Computed values

LDA run on double perovskite Ca2FeReO6, (010) slab, slab thickness = 5.5 Å finished: electron affinity = 4.54 eV
PBEsol run on rhombohedral ScIn2AlN4 (R3m) finished: atomic volume = 11.1 Å³ per atom